{"compound": "K2Sr3Ti4O11F2", "space_group": "I4/mmm, tetragonal", "method": "hybrid DFT (HSE06)", "calculated E_gap [eV]": 3.02}
{"compound": "Ba2CaAs4", "space_group": "Fdd2, orthorhombic", "method": "r²SCAN+rVV10", "calculated E_gap [eV]": 0.84}
{"compound": "Zr4NbGe3(321) surface", "space_group": "I4/mcm, tetragonal", "method": "DFT (r2SCAN)", "WF [eV]": 3.74}
{"compound": "Ti5Ta3Al2B4C4", "space_group": "P63/mmc, hexagonal", "method": "DFT (r2SCAN)", "heat of formation [eV/atom]": -0.86}
{"compound": "Rb2CaSiO4", "space_group": "Pca21", "system": "interstitial O", "method": "DFT (r2SCAN)", "E_b of one added O atom [eV]": 0.05, "V(host + one O atom) − V(host) [Å^3]": -18.2, "net cell magnetic moment change ΔM for one added O atom [μB]": 0.00}
{"compound": "Y5Co3", "space_group": "Cmcm", "method": "DFT (r2SCAN)", "net magnetic moment μ [Bohr magnetons per atom]": 0.00}
{"compound": "Li7Pt2Ag9Sn6", "space_group": "P3m1, trigonal", "method": "DFT (r2SCAN)", "heat of formation [eV/atom]": -0.29}
{"compound": "L12 triiron aluminide", "system": "H interstitial defect (H(i))", "method": "DFT (r2SCAN)", "remark": "in a cell of 8 atoms", "E_b of one added H atom [eV]": 0.04, "V(host + one H atom) − V(host) [Å^3]": 2.2}
{"compound": "Ni2Pd4GaSi5", "space_group": "Pmc21, orthorhombic", "system": "neutral Ni vacancy (V(Ni)), Ni-rich", "method": "DFT (r2SCAN)", "E_form [eV]": 1.85}
{"compound": "NaAlZr2N4", "space_group": "Cmcm, orthorhombic", "method": "r²SCAN+rVV10", "net magnetic moment μ [Bohr magnetons per atom]": 0.00}
{"compound": "Hf3Ti2N6", "space_group": "P63/mmc, hexagonal", "method": "DFT (r2SCAN)", "crystal density [g/cm³]": 9.18, "crystal binding energy relative to isolated atoms [eV/atom]": 6.99, "density of states at the Fermi energy [per eV per atom]": 0.135}
{"compound": "Cr8PaSn7GeAs7O48", "space_group": "Cmm2, orthorhombic", "method": "hybrid DFT (HSE06)", "cell volume per atom [Å³/atom]": 10.4}